Computed values

Ti3Zn2N in P4132, (210) surface by DFT (PBEsol) => work function Φ 3.75 eV
Pt9Mn2Ta(111) slab in P4/mmm, tetragonal by DFT (r2SCAN) => work function Φ 4.85 eV
InZnTi2(211) slab in P4/mmm, tetragonal by DFT (PBEsol) => work function Φ 4.14 eV
B2 OsTi(110) slab by DFT (r2SCAN) => work function Φ 4.72 eV